Calculated properties

With r2SCAN+rVV10, we obtain for HfCp(NMe2)3 adsorbed on bare cubic TaN(100), distorted (non-dissociative adsorption, θ = 0.65 nm⁻²) (remark: the thin slab distorts; the surface is metastable, as it has a lower form; a bond of the surface opens) a shortest bond from adsorbate N to surface Ta of 2.21 Å, a shortest bond from adsorbate Hf to surface N of 2.06 Å, a largest Hf-N bond length change, adsorbed minus free molecule of 0.360 Å, a largest Hf-C bond length change, adsorbed minus free molecule of 0.148 Å and a largest C-N bond length change, adsorbed minus free molecule of 0.024 Å.